HSE06 gives PtS2Cl2 (C2/m) a calculated least direct gap of 1.44 eV, a calculated band gap with spin-orbit coupling of 1.49 eV and a calculated least direct gap with spin-orbit coupling of 1.50 eV.
r2SCAN gives SrPt5Ge3 (Cmcm) a mean Bader basin volume (Sr) of 19.3 Å³, a mean Bader basin volume (Pt) of 20.8 Å³ and a mean Bader basin volume (Ge) of 14.4 Å³.
r2SCAN gives CrAsTe (P2_13) an effective density of valence states at 300 K of 3.2e+19 per cm³, a distance to the next valence band of its spin of 0.24 eV and a distance to the valence top of the other spin of 0.17 eV.
r2SCAN gives LaMn4Si2 (P4_2/mnm) a magnetic moment of 0.00 μB per atom.
r2SCAN predicts that Pd8CuAu3 (P1) has a mean Bader charge (Pd) of 0.01 e, a mean Bader charge (Cu) of 0.36 e and a mean Bader charge (Au) of -0.15 e.
r2SCAN predicts that YCo2SiB (I4mm) has a nearest neighbours (Co–B) of 2.08 Å, a nearest neighbours (Co–Si) of 2.23 Å and a nearest neighbours (Y–Co) of 2.85 Å.
r2SCAN predicts that TaNb6W5 (Immm) has a mean Bader charge (Ta) of 0.14 e, a mean Bader charge (Nb) of 0.59 e and a mean Bader charge (W) of -0.74 e.
r2SCAN predicts that MgNi4Si2 (I4/mcm) has an interband ε2 (3 eV) of 8.6 and an interband ε2 (5 eV) of 7.7.
r2SCAN+rVV10 gives Ba3SrPt (C2/m) a mean Bader basin volume (Ba) of 48.1 Å³, a mean Bader basin volume (Sr) of 62.6 Å³ and a mean Bader basin volume (Pt) of 47.2 Å³.
r2SCAN gives TiNbGa6 (P4/mmm) a volume of 15.6 Å³ per atom.
r2SCAN predicts that Sr3VN3 (P6_3/m) has an electrons per atom (filled shells, V 3d) of 3.5, a band centre from the valence band top (filled shells, V 3d) of -2.16 eV, an electrons per atom (filled shells, N 2p) of 4.5 and a band centre from the valence band top (filled shells, N 2p) of -2.48 eV.
r2SCAN+U gives MnCrNbO6 (P4_2nm) a formation energy of -2.44 eV per atom.
r2SCAN+U gives SrLa2Co3O9 (P-1) a mean Bader charge (Sr) of 1.62 e, a mean Bader charge (La) of 2.17 e, a mean Bader charge (Co) of 1.67 e and a mean Bader charge (O) of -1.22 e.
r2SCAN+rVV10 gives RbThSe2F (P2_1/m) an elastic constant (C46) of 2.5 GPa.
r2SCAN+rVV10 gives Ba4RuCuZn2 (P-6m2) a bulk modulus of 20 GPa.
r2SCAN predicts that MgHfIrPt (I-4m2) has an elastic constant (C11) of 266 GPa, an elastic constant (C12) of 137 GPa, an elastic constant (C13) of 156 GPa, an elastic constant (C33) of 278 GPa, an elastic constant (C44) of 105 GPa and an elastic constant (C66) of 113 GPa.